At the r²SCAN+rVV10 level, the reaction Ga-O-H* + InMe3 → Ga-O-InMe2* + CH4 (next cycle's ligand exchange; following O-H* + GaMe3 → O-GaMe2* + CH4 and then O-GaMe2* + H2O → O-GaMe(OH)* + CH4 and then O-GaMe(OH)* + H2O → O-Ga(OH)2* + CH4; the grafted Ga is bonded to one O and one OH of the surface) on α-cristobalite SiO2(101) with a single-silanol surface concentration of 4.9 × 10¹⁴ cm⁻² (in-plane supercell area of 1.63 nm²) (remark: the reference surface relaxed to a lower form; the starting fragment isn't quite the equation's) shows a highest occupied level of the slab (before the step, relative to vacuum) of -7.74 eV, a lowest unoccupied level of the slab (before the step, relative to vacuum) of -1.67 eV and a change in the cell's outward dipole (at the transition state, from the surface before the step) of 0.26 e Å. According to r²SCAN+rVV10, the etch step (*Si)2SiI2 → the surface without it + SiI2(g) (SiI2 leaving; once the site has reacted with 1 HI) on (111)-oriented silicon in which every top surface atom carries one H atom (simulation cell of 1.15 nm²) (remark: its k-points omit Γ, so the gap may be too wide) has a highest occupied level of the slab (before the step, relative to vacuum) of -5.36 eV, a lowest unoccupied level of the slab (before the step, relative to vacuum) of -3.89 eV, a highest occupied level of the slab (after the step, with any gaseous product gone, relative to vacuum) of -5.01 eV and a lowest unoccupied level of the slab (after the step, with any gaseous product gone, relative to vacuum) of -4.26 eV.